Simulation summary

r2SCAN molecular dynamics run on free h-BN monolayer in vacuum, one impact of a neutral 5 eV F atom, incident along the normal, on a line that passes 0.71 Å from B at the top and 0.73 Å from N at the top, slab at 0 K (remark: one trajectory, not a mean) finished: end-of-run kinetic energy of the non-escaping atoms at t = 238 fs = 2.37 eV, potential energy change at the end of the simulation (238 fs) = 1.74 eV, energy lost to the surrounding solid (modeled as damping) by the end of the simulation at 238 fs = 0.90 eV
r2SCAN molecular dynamics run on monoclinic-phase HfO2(-111) without adsorbates, one impact of a neutral 25 eV Br atom, along the surface normal, aiming point 0.1 Å from the uppermost Hf atom, trajectory missing O at the top by 1.69 Å and Hf 0.9 Å below the top by 0.10 Å, 0 K slab (remark: the total energy wasn't well conserved; one trajectory, not a mean) finished: end-of-run kinetic energy of the non-escaping atoms at t = 554 fs = 5.83 eV, potential energy change at the end of the simulation (554 fs) = 7.34 eV, energy lost to the surrounding solid (modeled as damping) by the end of the simulation at 554 fs = 9.14 eV